Computed values

Formula; Symmetry; Method; Remark; Formation energy [eV per atom]
trigonal SrGeSO6; No. 149; RPA@r2SCAN; -; -1.85
tetragonal RhTiHf2; No. 123; r2SCAN; -; -0.45
hexagonal Nb2ZrHf3N6; No. 187; r2SCAN; -; -1.65
orthorhombic Co6Ti2ZrSc3; No. 65; LDA; doubtful: it includes the strain energy of another functional's geometry; -0.37
rhombohedral Mo2Ti3Si2C7; No. 160; AM05; doubtful: it includes the strain energy of another functional's geometry; 0.12
CaMn3O6; R3; r2SCAN; -; -2.33
monoclinic CdZnSe2; No. 8; PET-MAD-S 1.6 (machine-learned potential); -; -0.80
hexagonal PdTiGe; No. 187; TPSS; -; -0.68